Calculated properties

Compound & Space group & Functional & Result \\
\hline
CdMg$_{2}$O$_{6}$Zn$_{3}$ & R3, no. 146 & GGA-PBEsol & average volume per atom 12 Å3/atom \\
In2AlAs3 & Imm2 & GGA-PBEsol & crystallographic density D$_{x}$ 5.081 g cm⁻³; average distance from each atom to its closest neighbor 2.514 angstrom; a 4.201 angstrom; unit-cell parameter b 12.60 angstrom; lattice parameter c 5.945 angstrom; mean Al-site bond distance (CN = 4) 2.471 angstrom \\